First-principles data

Q: What does rMS-RPBEl give for CuSiO3 (Pmma) (remark: not the ground state)?
A: The net magnetic moment μ is 0.20 μ_B/atom.

Q: What does CHGNet 0.3.0 (machine-learned potential) give for NbVB8 (C2/m)?
A: The lowest Γ-point phonon frequency excluding acoustic modes (imaginary reported as negative) is 134.6 cm⁻¹.